Computed values

DFT (LDA) predicts that ordered CdSe0.75S0.25 [P-43m] (remark: doubtful: it includes the strain energy of another functional's geometry) has an E_mix (ref. CdS and CdSe, both F-43m) of 4.623 meV per atom. DFT-PBEsol gives a neutral Li interstitial in Cl6Li2RbY [R-3] (simulation box of 40 atoms) a net spin magnetisation per cell of 1 μB and a max. atomic spin moment m_s of 0.123 μB. vdW-DF2 gives a neutral C interstitial in In5Te6 [C2/m] (33-atom simulation cell, In-rich chemical potentials) (remark: doubtful: it includes the strain energy of another functional's geometry) an E_form of 3.5 eV. BEEF-vdW predicts that IrRu [Cm] has a density of states within about 0.4 eV of the Fermi energy of 0.982 states/eV per atom. DFT-r2SCAN gives Cu substituting for Au in Au2BaY [P4/mmm] (substituted fraction x = 1/16) a density of states within about 0.4 eV of the Fermi energy of 0.729 states/eV per atom. DFT (LDA) predicts that the (1 1 0) surface plane of GaHf2Zn2 [Cmmm] (slab thickness = 8.0 Å) has a work function Φ of 4.0 eV. Stillinger-Weber (force field) gives the (10-10) surface plane of Cd6SSe5 [P31m] (slab thickness = 12.8 Å) a surface energy of 0.8 J m-2. DFT-PBEsol gives Cd substituting for Ga in AgGaAl5 [P4/mmm] (1 in 4) a density of states within about 0.4 eV of the Fermi energy of 0.406 states/eV per atom. DFT-HSE06 gives O substituting for N (site 1 of 2) in HfMoN6Nb4 [R3] (substituted fraction x = 1/24) a density of states within about 0.4 eV of the Fermi energy of 0.090 states/eV per atom. DFT-PBEsol predicts that C substituting for N (next to 4 In and 2 Sc) in Sc3In2AlN6 [P2/m] (8.33% C) has a computed largest energy gap near the Fermi level of 0.491 eV and a computed gap between the highest occupied and lowest unoccupied levels of 0.000 eV. DFT-r2SCAN predicts that Al6P2As3Sb [Pmm2] has a mean atomic volume of 23 Å^3/atom. TASK predicts that the (11-20) surface plane of Ce2N2Se [P-3m1] (slab thickness = 3.9 Å) has an ionization energy of 4.4 eV. vdW-DF2 predicts that Ag5Cu3 [R-3m] (remark: doubtful: it includes the strain energy of another functional's geometry) has an enthalpy of formation of 0.2 eV atom⁻¹. DFT-r2SCAN predicts that a neutral O interstitial in Pt2ScSrZn [I-4m2] (simulation box of 25 atoms) has a maximum host-atom displacement Δr_max of 0.227 Å. DFT-HSE06 predicts that Ca2MoO5 [C2] has a mean atomic volume of 15 Å^3/atom. DFT-HSE06 predicts that neutral antisite Si on the C sublattice (next to 1 C) in SiC (carborundum) [Amm2] (simulation box of 48 atoms) has a maximum host-atom displacement Δr_max of 0.314 Å. DFT-PBEsol gives O8Si3Ti [P3m1] (remark: doubtful) a conduction-band effective mass of 4.38 m₀. DFT (LDA) gives the (100) surface of ε-Ag3Sn [Pmmn] (9.6 Å film) (remark: doubtful: it includes the strain energy of another functional's geometry) a surface energy of 0.9 J m-2. DFT-PBEsol predicts that CoHfSi [P4/nmm] has a density of states within about 0.4 eV of the Fermi energy of 0.665 states/eV per atom. DFT-PBEsol predicts that the (1 0 0) surface plane of Ag2GeS2Te [Imm2] (slab thickness = 8.3 Å) has an ionization energy of 5.4 eV. DFT-PBEsol gives Fe3SiV2 [P6_3/mmc] (remark: without LO-TO splitting) a highest optical phonon frequency at Γ of 530 cm^-1. DFT-r2SCAN predicts that the (1 1 0) surface plane of HfN4TiZr2 [P4mm] (slab thickness = 11.2 Å) has an average nearest-neighbor distance ⟨d_NN⟩ of 2.165 Å, a height difference between the highest and lowest nuclei in the film of 9.286 Å and a min. internuclear distance of 2.054 Å. WC predicts that a neutral Te monovacancy (site 2 of 2) in ordered GeSe0.25Te0.75 [Cm] (24-site supercell, all Δμ = 0 relative to the elemental phases) (remark: doubtful: it includes the strain energy of another functional's geometry) has an E_form of 2.5 eV. DFT (LDA) predicts that a neutral Ta monovacancy (next to 2 As and 4 P) in As3Nb4P3Ta2 [Imm2] (48-site supercell, all Δμ = 0 relative to the elemental phases) (remark: doubtful: it includes the strain energy of another functional's geometry) has an E_form of 4.1 eV.